Simulation summary

[DFT (r2SCAN)] HfMoZr4N6 [Pm]: shortest center-to-vertex distance in the Zr coordination polyhedron = 2.236 Å, maximum first-shell bond length around zirconium = 2.367 Å
[DFT (r2SCAN)] ordered LaTa₀.₅Nb₀.₅O₄ [C2, monoclinic], (100)-plane biaxial strain: -0.8% (remark: doubtful): reciprocal of the direction-averaged inverse hole effective mass = 2.075 m_0